| Crystal | Space group | Method | Result |
|---|---|---|---|
| intermetallic Ta2Pt | Fmmm | r2SCAN meta-GGA | electronic DOS at the Fermi energy 0.87 per eV per atom |
| intermetallic Sc4IrPd2Ag | R-3m | r2SCAN meta-GGA | Im ε_inter at ħω = 0.5 eV 101; Im ε_inter at ħω = 0.75 eV 44; Im ε_inter at ħω = 1 eV 23; Im ε_inter at ħω = 1.25 eV 14; Im ε_inter at ħω = 1.5 eV 11; Im ε_inter at ħω = 2 eV 9.5 |
| intermetallic Sc3Co7Zn2 | R-3m | r2SCAN meta-GGA | theoretical density 6.80 g/cm³ |
| strontium palladium tungsten oxide SrPdWO6 | P312 | r2SCAN meta-GGA | B/G 2.39; longitudinal wave velocity 5.05 km s⁻¹; vt 2.62 km s⁻¹; mean sound speed 2.93 km s⁻¹; TD 362 K; minimum lattice thermal conductivity 0.99 W m⁻¹ K⁻¹ |